* MgAt2 (I-42d): PBEsol volume 43 Å³ per atom
* PtNiTi4 (P4/mmm), 1 + 1 superlattice: r2SCAN volume 15 Å³ per atom